Q: What does PBEsol (partly with r2SCAN force constants) + T-matrix and Boltzmann transport give for In-site Hf ($\mathrm{Hf_{In}}$) in wurtzite indium(III) nitride (defect charge +1, concentration 1e20 cm⁻³, carrier-phonon scattering not included) (remark: the same calculation in r2SCAN missed its lab check on dopants that give free carriers; the defect's scattering is probably a little low; the host's gap nearly or wholly closes in this functional)?
A: The mean defect-induced phonon scattering rate at 0.5 THz is 0.011 ns⁻¹, the mean defect-induced phonon scattering rate at 1 THz is 0.17 ns⁻¹, the mean defect-induced phonon scattering rate at 1.5 THz is 0.80 ns⁻¹, the mean defect-induced phonon scattering rate at 2 THz is 2.4 ns⁻¹, the mean defect-induced phonon scattering rate at 3 THz is 5.8 ns⁻¹ and the mean defect-induced phonon scattering rate at 4 THz is 5.1 ns⁻¹.

Q: What does PBEsol (partly with r2SCAN force constants) + T-matrix and Boltzmann transport give for S on O's site in beta-Ga2O3 (C2/m) (threefold (two octahedral Ga neighbors) O site, charge +2, S relaxed off the site, no free-carrier scattering, 1e20 defects/cm³) (remark: the same calculation in r2SCAN missed its lab check on dopants that give free carriers; the defect's scattering is probably a little low; the longest shear waves are probably too slow)?
A: The mean defect-induced phonon scattering rate at 1 THz is 0.98 ns⁻¹.